Calculations on C2Mo5N6Ta6V (Cm) (well-separated dopants) with r2SCAN+D3(BJ)-ATM yield an average DOS within approximately ±0.4 eV of the Fermi level of 0.416 states/eV per atom.
With r2SCAN+rVV10, we obtain for half-Heusler RuSbV (110) (F-43m) (8.4 Å thick layer) an electron affinity of 4.30 eV.
Calculations on As_{O} (6-fold site) in Ba4Ir2O9 (P-3m1) (site fraction 1/18) with r²SCAN yield an average DOS within approximately ±0.4 eV of the Fermi level of 0.325 states/eV per atom, a DOS spin polarization near EF of -45.59 %, a cell spin magnetic moment of 4.997 Bohr magnetons and a largest local spin magnetic moment μ_spin of 0.919 Bohr magnetons.
With HSE06, we obtain for a substitutional K impurity at the Rb site in Rb2Pt3Se4 (Fmmm) (on 1 of 8 sublattice sites) a substitution energy of 0.11 eV.